DFT results

Task: estimate the r2SCAN meta-GGA result for the (100) surface of YOF (P21/c) (ending in F over Y, from the bulk band edges).
Answer: electron affinity (EA) 1.6 eV

Q: What does HSE06 hybrid DFT give for triclinic nickel metavanadate(0 1 0) (P-1, no. 2) (terminated by 3 O over V, from the bulk band edges)?
A: The electron affinity (EA) is 5.3 eV.